DFT results

Task: estimate the r²SCAN+rVV10 result for Y3CuAs2O2 (Pnma).
Answer: formation energy per atom -2.37 eV atom⁻¹

Q: What does DFT-r2SCAN give for IrLuO4 (P2_1/c)?
A: The formation energy per atom is -2.05 eV atom⁻¹.

Q: What does DFT-r2SCAN give for Ga27As25N2 (P1)?
A: The formation energy per atom is -0.41 eV atom⁻¹.

Q: What does DFT-r2SCAN give for CoAlB3O7(OH) (P21/m)?
A: The formation energy per atom is -2.23 eV atom⁻¹.